formula, symmetry, system, method, remark, work function Φ [eV]
(100) MoNi8 surface, I4/mmm, 3.7 Å thin film, HISS, doubtful, 4.31
In2ScZn, -, "(001) thin film, ~7 Å thick ({0001} of the parent hexagonal lattice), outermost In replaced by Hg", PBEsol, -, 4.01
(001) Cu6FePd5 surface, Immm, 11.5 Å thin film, r2SCAN, -, 4.85
(10-10) Co2Ga3RhZr3 surface, P-62m, 12.0 Å thin film, HSE06, -, 4.02
(11-20) BiCuSr surface, P-6m2, 13.6 Å thin film, r2SCAN+rVV10+SOC, -, 3.39
(100) Nb2Se surface, C2/m, 6.9 Å thin film, HSE06, -, 3.78
(111) L12 Rh3Ta surface, -, 17.8 Å thin film, LDA, -, 5.27
(010) S2Sc6SeTe3 surface, C2/m, 17.4 Å thin film, v2-sregTM, -, 3.27